DFT results

K₄AuCl₃ in Pm3̄m, S incorporated on the Cl sublattice, 1 out of 12 by GGA-PBEsol -> cell spin magnetic moment 1 μ_B, maximum local spin moment 0.754 μ_B